formula	case	functional	remark	activation barrier (from the start of the path) [eV]	transition-state energy (relative to the separated reactants) [eV]
α-quartz SiO$_{2}$(0001) with 9.7 × 10¹⁴ F atoms/cm²	etch step (*O)2SiF2 + HF(g) + NH3(g) → (*O)SiF3 + *OH + NH3(g) (HF breaking the Si-O back bond, with NH3 as the proton's relay), lateral cell size: 1.44 nm²	HSE06-D3(BJ)//r2SCAN+rVV10 with a ωB97M-V cluster correction	r2SCAN+rVV10 missed its lab check on barriers; a barrierless path may exist; a higher saddle may lie on the way; the saddle covers only a later part of the step	0.28	-0.51